First-principles data

[DFT-r2SCAN] B19 TiPd, Nb incorporated on the Ti sublattice, 1-in-16 replacement: energy of substitution = 0.59 eV